Calculated properties

r2SCAN predicts that Ga3RhO6 (Cm, No. 8) has a calculated minimum direct band gap of 1.96 eV.

r2SCAN predicts that a neutral K vacancy in KAgSe (P63/mmc) (K-rich) has a defect formation energy of 2.56 eV.

r2SCAN+rVV10 predicts that the (111) surface of RhCuZn2Sb2 (I-42d) has a γ_surf of 1.11 J/m².

r2SCAN gives MgTi36CdSi16N18 (P-6m2, No. 187) a cell volume per atom of 12.4 Å³/atom.